[r2SCAN+rVV10] methylated amorphous SiO2 with 2.8 Si-CH3/nm² and 1.4 OH/nm² (model of SiOCH), reaction O-H* + AlEt3 → O-AlEt2* + C2H6 (AlEt3 = triethylaluminium) at a full inhibitor layer of (dimethylamino)trimethylsilane (bound by SiMe3(NMe2) + H* → SiC3H9* + C2H7N; 0.7 per nm²), supercell area of 1.45 nm² (remark: one patch of a glass that a learned potential made; the slab may have a lower form): atoms-in-molecules (AIM) charge of the reacting O atom at the transition state = -1.56 e, atoms-in-molecules (AIM) charge of the reacting H atom at the transition state = 0.48 e, atoms-in-molecules (AIM) charge of the reacting Al atom at the transition state = 2.40 e, atoms-in-molecules (AIM) charge of the reacting C atom at the transition state = -0.60 e
[r2SCAN+rVV10] amorphous HfO2 with 6.7 OH per nm², reaction O-H* + Hf(MeCp)2Me(OMe) → O-Hf(MeCp)2(OMe)* + CH4 (Hf(MeCp)2Me(OMe) = methoxo(methyl)bis(methylcyclopentadienyl)hafnium) at a full inhibitor layer of (dimethylamino)trimethylsilane (bound by SiMe3(NMe2) + H* → SiC3H9* + C2H7N; 2.5 per nm²), less one molecule per cell,, 1.19 nm² cell (remark: a spectator ligand has slipped on or left its metal; an unconfirmed saddle; one patch of a glass that a learned potential made): atoms-in-molecules (AIM) charge of the reacting O atom at the transition state = -1.29 e, atoms-in-molecules (AIM) charge of the reacting H atom at the transition state = 0.46 e, atoms-in-molecules (AIM) charge of the reacting Hf atom at the transition state = 2.42 e, atoms-in-molecules (AIM) charge of the reacting C atom at the transition state = -0.46 e
[r2SCAN+rVV10] a-Al2O3 (7.2 OH/nm²), reaction [C5H7O2]* + Mo(cht)(CO)3 → [C5H7O2]Mo(cht)(CO)2* + CO (Mo(cht)(CO)3 = tricarbonyl(cycloheptatriene)molybdenum) at a full inhibitor layer of acetylacetone (enol) (bound by Hacac + OH* → C5H7O2* + H2O; 3.6 per nm²), supercell area of 1.11 nm² (remark: an unconfirmed saddle; one patch of a glass that a learned potential made; the slab has a lower form): atoms-in-molecules (AIM) charge of the reacting O atom at the transition state = -1.24 e, atoms-in-molecules (AIM) charge of the reacting Mo atom at the transition state = 1.45 e, atoms-in-molecules (AIM) charge of the reacting C atom at the transition state = 1.10 e